We ran ωB97X-D3(BJ) on the gas-phase TaF5 + GeH3 → TaF4 + GeH3F abstraction transition state (via the spin-doublet route) and found that its length of the Ta-F bond being cleaved is 2.17 Å, its Mayer bond order of the scissile tantalum–fluorine bond is 0.37, its r(Ge–F) for the bond being formed is 1.92 Å and its MBO(Ge···F) for the bond being formed is 0.52. We ran ωB97X-D3(BJ) on the reaction of TaF5 with HBr to form TaBrF4 and HF in the gas phase and found that its reacting Ta-F bond length in reactant 1 is 1.85 Å, its Mayer bond order of the first reactant's reacting tantalum–fluorine bond is 1.07, its q_Hirshfeld(Ta) in the first reactant is 1.04 e, its H–Br bond length (reacting bond, second reactant) is 1.42 Å and its Mayer bond order (MBO) of the reactive H–Br bond in the second reactant is 0.99.